Computed values

Task: estimate the HSE06 result for C on S's site next to interstitial H in 2H-MoS2 [P63/mmc] (2H polytype, at the measured lattice, charge -1, C3v symmetry, local vibrational mode: the 2nd highest of 5, a bend or wag of H across its bond to C, 2-fold degenerate).
Answer: harmonic frequency 871 cm-1

Task: estimate the LAK + Boltzmann transport with a constant mean free path result for SrSnP [P4/nmm] (structure optimized with r2SCAN) (remark: the same calculation in r2SCAN missed its lab check; without dispersion, so weakly bound layers or chains may lie too far apart; so anisotropic that a polycrystal's value can lie far from the mean).
Answer: Hall carrier density at 295 K from the absolute value of the average Hall coefficient 8.90 ×10²² cm⁻³ and 295 K Hall mobility per nm of MFP 0.262 cm²/Vs

Task: estimate the ωB97M-V//ωB97X-D3(BJ) result for the gas-phase dissociation InMe2(OH2)⁺ → InMe(OH2)⁺ + CH3 (remark: not checked against measurements).
Answer: dissociation energy D_0 2.85 eV

Q: What does PBE0-D3(BJ) give for gaseous CHCF?
A: The r(C–H) is 1.06 angstrom, the C-C distance is 1.19 Å and the r(C–F) is 1.27 angstrom.

Task: estimate the B2GP-PLYP-D3(BJ)//ωB97X-D3(BJ) result for the NH2⁻ + Bi(NH2) fragmentation channel in DEA to gaseous Bi(NH2)2 (remark: not checked against measurements).
Answer: thermochemical threshold at 0 K 1.30 eV

Q: What does r2SCAN+rVV10 give for a tellurium atom occupying a phosphorus lattice site in InP?
A: The QTAIM charge of the Te atom with the defect in the +1 charge state is -0.65 e.

Task: estimate the LDA result for Hf0.5Zr0.5O2 in the polar orthorhombic Pca2_1 structure with La replacing 3.12% and Al replacing 3.12% of the cations, charge-balanced by vacancies on 1.56% of the O sites (stress-free boundary conditions, one quasirandom Hf15Zr15LaAlO63 simulation cell, whole-cell polarization switching that swaps polar and spacer layers) (remark: not checked against measurements).
Answer: energy difference between the reversed and initial states at fixed dopant positions 19.1 meV per formula unit and Ps along c (ΔP/2) 50.3 μC/cm²

Q: What does HSE06 ΔSCF on r2SCAN geometries give for an interstitial oxygen atom next to an interstitial oxygen atom in zinc-blende SiGe [F-43m] (an ordered alloy, charge 0, atom: O with 1 Si at 1.61 Å and 1 Ge at 1.82 Å, part of the defect) (remark: such values missed their lab check; one k-point can split like atoms by about 0.3 eV)?
A: The O 1s binding energy minus that of interstitial oxygen in charge state 0 is 0.22 eV.

Task: estimate the PBEsol on HSE06 geometries result for the model's 5 O atoms bonded to two Ga and one Si in the amorphous SiO2 in a stack of amorphous SiO2 layer on beta-Ga2O3(-201) (remark: atoms' shifts narrowly missed their lab check; one small model of the interface; includes this model's interface dipole).
Answer: mean initial-state O 1s binding-energy shift (relative to the mean line inside the β-Ga2O3) -0.02 eV, lowest initial-state O 1s binding-energy shift (relative to the mean line inside the β-Ga2O3) -0.52 eV and highest initial-state O 1s binding-energy shift (relative to the mean line inside the β-Ga2O3) 0.30 eV

Task: estimate the PBEsol result for wurtzite GaN co-doped with Be (16.7% of cation sites) and Zr (16.7% of cation sites) (zero stress, one Ga32Be8Zr8N48 special quasirandom structure (SQS), single-domain) (remark: the same calculation in r2SCAN+rVV10 missed its lab check).
Answer: d33 12.1 pm/V, d31 -4.9 pm/V, d15 -2.7 pm/V and effective piezoelectric coefficient d33,f of a clamped film along c 7.84 pm/V

Task: estimate the r2SCAN+rVV10 result for octamethylcyclotetrasiloxane adsorbed on bare Cu(111) (molecular adsorption, coverage 0.67 nm⁻²).
Answer: net atoms-in-molecules (Bader) charge on the adsorbate -0.06 e and adsorbate-induced work function change -0.54 eV

Q: What does PBE0-D3(BJ)//ωB97X-D3(BJ) give for formation of the CF3⁺ fragment ion via e⁻ + Ga(CF3) → Ga + CF3⁺ + 2e⁻ in the gas phase (remark: not checked against measurements)?
A: The thermochemical threshold at 0 K is 11.71 eV.